Computed values

1. ZrO$_2$ in the monoclinic P21/c phase with cation-site fractions of 12.5% Y and 6.25% Ce and a compensating O-site vacancy fraction of 3.12%, fully relaxed, single Zr$_{26}$Y$_4$Ce$_2$O$_{62}$ SQS: r2SCAN+rVV10 pseudocubic short-axis length 5.217 Å, b$_{pc}$ (a$_{pc}$ ≤ b$_{pc}$ ≤ c$_{pc}$) 5.228 Å, pseudocubic long-axis length 5.380 Å